{"formula": "HfGeN2O", "sg": "I4mm", "xc": "LDA", "volume [Å³/atom]": 14.9}
{"formula": "RhRb₃H₆", "sg": "Fm-3m", "case": "-2.4% uniaxial strain parallel to [110]", "xc": "WC", "volume [Å³/atom]": 15.9}
{"formula": "PdVSi₂", "sg": "P4/mmm", "xc": "HSE06", "computed band gap [eV]": 0.00}
{"formula": "fergusonite lutetium tantalate", "sg": "C2/c", "xc": "r2SCAN", "remark": "without LO-TO splitting", "highest zone-center phonon [cm-1]": 824}
{"formula": "InSbTe₃", "sg": "Cm", "xc": "HISS", "remark": "doubtful", "computed band gap [eV]": 0.36}
{"formula": "Ru3LiSi2", "sg": "P4/mmm", "case": "on the lattice of Ru3ZnSi2", "xc": "r2SCAN-L", "density of states within about 0.2 eV of the Fermi level [states/eV per atom]": 0.727}
{"formula": "Y₄SbS₃", "sg": "I4/mmm", "xc": "optB88-vdW", "remark": "doubtful: the average over energy may be far from the value at the Fermi level itself, and can even change the other way", "density of states within about 0.2 eV of the Fermi level [states/eV per atom]": 0.445}
{"formula": "Ga₂Ag₂SeTe₃", "sg": "C2", "xc": "PBEsol", "volume [Å³/atom]": 28.4}
{"formula": "CaAl3", "sg": "Fm-3m", "xc": "HSE06", "computed band gap [eV]": 0.00}
{"formula": "ZnCuRu", "sg": "P4/nmm", "xc": "r2SCAN", "density [g/cm³]": 9.893, "mean distance to the nearest neighbour [Å]": 2.534, "lattice constant a [Å]": 2.748, "lattice constant c [Å]": 10.22, "mean distance from the Zn site to its 14 nearest neighbours [Å]": 2.761}
{"formula": "K2Mg3GeP4", "sg": "C222", "xc": "PBEsol", "formation energy [eV/atom]": -0.50}
{"formula": "LaAl2B2", "sg": "P-3m1", "xc": "r2SCAN", "formation energy [eV/atom]": -0.20}
{"formula": "Ta₅ZrC₆", "sg": "P-3m1", "xc": "PBEsol", "lowest optical phonon at the zone centre (negative if imaginary) [cm⁻¹]": 81.39, "resistivity from phonons at 300 K (in the basal plane) [μΩ cm]": 19.27, "resistivity from phonons at 300 K (along c) [μΩ cm]": 20.37, "electron-phonon coupling constant λ": 0.674, "electrons' mean free path at 300 K [nm]": 4.962}
{"formula": "PtSr₂TeO₆", "sg": "C2/m", "xc": "PBEsol", "bulk modulus [GPa]": 123}
{"formula": "TaCrF₆", "sg": "Fm-3m", "xc": "mBEEF", "magnetic moment [μB/atom]": 0.51}
{"formula": "Ni₂VNb", "sg": "Imma", "xc": "PET-OMat-S (machine-learned potential)", "bulk modulus [GPa]": 183}
{"formula": "CdHgZn2S4", "sg": "P3m1", "xc": "PET-OMAD-S+D3(BJ) (machine-learned potential)", "remark": "without LO-TO splitting", "highest zone-center phonon [cm-1]": 349}
{"formula": "ZnLa₂Mg", "sg": "Fm-3m", "xc": "PBEsol", "resistivity at 300 K [μΩ cm]": 54.4}
{"formula": "Lu₂MgGeO₆", "sg": "R3", "case": "-2.4% (0001) biaxial strain", "xc": "PBEsol", "remark": "without LO-TO splitting", "highest zone-center phonon [cm-1]": 691}
{"formula": "MgY3S", "sg": "Pm-3m", "xc": "PBEsol", "volume [Å³/atom]": 27.7}
{"formula": "RbKSe", "sg": "F-43m", "xc": "PET-OMat-S (machine-learned potential)", "longitudinal speed of sound in a polycrystal [km/s]": 2.940, "transverse speed of sound in a polycrystal [km/s]": 1.572, "elastic Debye temperature [K]": 150.5}
{"formula": "Pt₆TiAl", "sg": "P4/mmm", "xc": "EAM (force field)", "shear modulus (Hill average) [GPa]": 54.03, "Young's modulus (Hill average) [GPa]": 150.5, "elastic constant C11 [GPa]": 282.7, "elastic constant C12 [GPa]": 209.0, "elastic constant C13 [GPa]": 208.0, "elastic constant C33 [GPa]": 283.9}
{"formula": "wurtzite indium(III) nitride", "sg": "P6₃mc", "case": "applied [1-100]–[0001] shear of +1.5%", "xc": "GFN1-xTB (tight binding)", "energy relative to the unstrained cell [meV/atom]": 0.280, "shear stress [GPa]": 0.345}
{"formula": "InAu₂Y₃", "sg": "P4/mmm", "xc": "MS-B86bl", "formation energy [eV/atom]": -0.83}